DFT results

Compound & Symmetry & Case & Method & Remark & Dislocation binding energy for a Fermi level 0.74 eV above the valence band maximum, positive if attractive [eV] & Dislocation binding energy for a Fermi level 2.27 eV above the valence band maximum, positive if attractive [eV] \\
\hline
hexagonal SiC & P6$_{3}$mc & Mo substituting for Si at the C-core vacancy-type Frank partial dislocation, polytype 4H, Burgers vector b = 1/4[0001], line sense ⟨11-20⟩, fault lying in (0001), best core structure located, defects 12.3 Å apart along the core & HSE06 on r²SCAN geometries & the same calculation in r2SCAN missed its lab check in Si & 2.14 & 2.32 \\